α-cristobalite SiO₂(101) surface with a single-silanol density of 4.9 nm⁻², reaction O-SiH3* + H2O → O-SiH2(OH)* + H2 (co-reactant's ligand exchange; following O-H* + SiH3(NiPr2) → O-SiH3* + HNiPr2; the grafted Si is bonded to one O of the surface), A = 1.63 nm² per surface cell by r2SCAN+rVV10 → zero-point correction to the activation barrier (from the adsorbed state) -0.10 eV, zero-point correction to the transition-state energy (relative to the separated reactants) 0.02 eV, zero-point correction to the adsorption energy before reaction 0.12 eV, zero-point correction to the reaction energy (from the separated reactants to the separated products) -0.09 eV
H-Ge(110) surface with each top Ge atom singly terminated, etch step (*Ge)(*GeH)2GeF + H2O(g) → (*Ge)(*GeH)GeF(OH) + *GeH2 (H2O breaking the Ge-Ge chain bond), simulation cell of 1.36 nm² by r2SCAN+rVV10 → zero-point correction to the activation barrier (from the adsorbed state) -0.14 eV, zero-point correction to the transition-state energy (relative to the separated reactants) -0.07 eV, zero-point correction to the adsorption energy before reaction 0.07 eV, zero-point correction to the reaction energy (from the separated reactants to the product) 0.00 eV
otherwise H-covered Si(001)-2×1 with rebonded SB steps, reaction NH3(g) → NH2* + H* (dissociative adsorption) at the two atoms of the upper terrace's last dimer (bare Si and bare Si), 4.73 nm² cell by r2SCAN+rVV10 → zero-point correction to the activation barrier (from the adsorbed state) -0.21 eV, zero-point correction to the transition-state energy (relative to the separated reactants) -0.07 eV, zero-point correction to the adsorption energy before reaction 0.14 eV, zero-point correction to the reaction energy (from the separated reactants to the product) -0.02 eV
Cl-covered Si₀.₅Ge₀.₅(100) surface (2×1, 1 Cl on each dimer atom), etch step (*Ge)SiCl3 → *GeCl + SiCl2(g) (SiCl2 leaving; once the site has reacted with 2 Cl2), at the Si that starts bonded to Cl at 2.07, Cl at 2.07, Cl at 2.08, Cl at 2.69 and Ge at 2.55 Å, whose 2.07 Å bond breaks, whose 2.55 Å bond breaks, 1.22 nm² cell by r2SCAN+rVV10 (remark: includes the strain of a crowded layer; one random arrangement of the alloy) → zero-point correction to the activation barrier -0.03 eV
β-Si₃N₄(0001) with mixed NH₂ (6.0 per nm²) and NH (6.0 per nm²) termination, reaction N-Hf(NH2)2(NMe2)* + NH3 → N-Hf(NH2)3* + HNMe2 (co-reactant's ligand exchange; following N-H* + Hf(NMe2)4 → N-Hf(NMe2)3* + HNMe2 and then N-Hf(NMe2)3* + NH3 → N-Hf(NH2)(NMe2)2* + HNMe2 and then N-Hf(NH2)(NMe2)2* + NH3 → N-Hf(NH2)2(NMe2)* + HNMe2; the grafted Hf is bonded to one N, one NH and one NH2 of the surface), A = 1.50 nm² per surface cell by r2SCAN+rVV10 → zero-point correction to the activation barrier (from the adsorbed state) -0.16 eV, zero-point correction to the transition-state energy (relative to the separated reactants) -0.03 eV, zero-point correction to the adsorption energy before reaction 0.12 eV, zero-point correction to the reaction energy (from the separated reactants to the separated products) 0.07 eV
adsorbate-free m-HfO₂(1̄11), etch step CF3I(g) → CF3 (on 1 Hf and 1 O) + I (on 2 Hf) (CF3I breaking its C-I bond), surface area of 1.31 nm² per cell by r2SCAN+rVV10 → zero-point correction to the activation barrier (from the adsorbed state) -0.03 eV, zero-point correction to the transition-state energy (relative to the separated reactants) -0.01 eV, zero-point correction to the adsorption energy before reaction 0.02 eV, zero-point correction to the reaction energy (from the separated reactants to the product) 0.07 eV
otherwise H-passivated 4H-SiC(0001̄) surface with bilayer-high steps, reaction SiHCl3(g) → SiCl3* + H* (dissociative adsorption) at two neighbouring atoms of a step's edge (bare Si and bare Si), A = 2.62 nm² per surface cell by r2SCAN+rVV10 (remark: a structure isn't fully relaxed; its electronic state is in doubt) → zero-point correction to the activation barrier (from the adsorbed state) -0.08 eV, zero-point correction to the transition-state energy (relative to the separated reactants) -0.08 eV, zero-point correction to the adsorption energy before reaction 0.00 eV, zero-point correction to the reaction energy (from the separated reactants to the product) 0.05 eV